Simulation summary

Compound  Space group  Case  Method  Remark  Result  lab value
BaSrZr2O6  Fm-3m  -  optB86b-vdW+U  doubtful  reciprocal of the direction-averaged inverse hole effective mass 1.228 m_0  -
MgHgSe₂  P6₃mc, #186  -  PET-OMat-S (machine-learned potential)  -  V/N 28.8 Å³ per atom  -
Al2PBi  P3m1  -  PET-OMat-S (machine-learned potential)  -  c44 24.72 GPa  -
HfGe2SnO8  P-4m2  -  MACE-MPA-0 (machine-learned potential)  without LO-TO splitting  highest optical phonon frequency at Γ 741 cm^-1  -
wurtzite GaAs  -  -  GW (G0W0 from PBE)  -  theoretical band gap 0.93 eV  GaAs (F-43m): band gap 1.43 eV (bulk)
WSbO₄  I4₁/a, #88  -  DFT (PBEsol)  -  formation energy per atom -1.60 eV per atom  -
GaCuO₂  Cmc2₁, #36  -0.75% biaxial strain in the (001) plane  rev-vdW-DF2  -  longest O bond length in the first coordination shell 2.159 Å; perpendicular strain ε_⊥ along the (001) normal 1.023 %  -
TiRuO3  R3c  -  DFT-LDA  -  reciprocal of the direction-averaged inverse hole effective mass 0.883 m_0  -